Calculated properties

1. Pb4SnSe5 (space group C2/m, No. 12): N12 (remark: doubtful: it includes the strain energy of another functional's geometry) formation energy -0.5 eV per atom
2. K2PbZrSe4 (space group P2/m, No. 10), Se_{i}^{0}, 32-atom cell, from the pure elements: DFT (r2SCAN) formation energy 1.3 eV
3. (100)-oriented SrRh2Sn2 surface (space group P4/nmm, No. 129), 9.0 Å film: hybrid DFT (HSE06) density of states within about 0.2 eV of the Fermi level 0.456 states/eV per atom
4. Hf6ZrN7 (space group C2/m), S substituting for N (site 3 of 4), 1 in 21: HSE03 density of states within about 0.4 eV of the Fermi level 0.281 states/eV per atom
5. (010)-oriented Sr2CaIr surface (space group Pnma, No. 62), 9.7 Å film: hybrid DFT (HSE06) density of states within about 0.2 eV of the Fermi level 0.321 states/eV per atom
6. Rb2CaZn2Se4 (space group C2/m, No. 12), Zn_{i}^{0}, 36-atom cell: DSH theoretical widest gap near the Fermi level 2.525 eV, theoretical gap between filled and empty levels 2.525 eV
7. K2PdCdHgCl8 (space group Cm, No. 8): DFT (PBEsol) formation energy -1.2 eV per atom
8. SrAg6F8 (space group R-3, No. 148), Vac_{F}^{0} (7-fold site), 30-atom cell, from the pure elements: vdW-DF-cx (remark: doubtful: it includes the strain energy of another functional's geometry) formation energy 2.4 eV